DFT results

Formula	Space group	System	Method	Result
intermetallic RuNiAl	Cmcm	-	MACE-MPA-0 (machine-learned potential)	volume 13 Å³/atom
intermetallic Fe5PtPdNi3 (110)	P4mm	5.5 Å film	PET-OMat-S (machine-learned potential)	surface energy σ 2.2 J m⁻²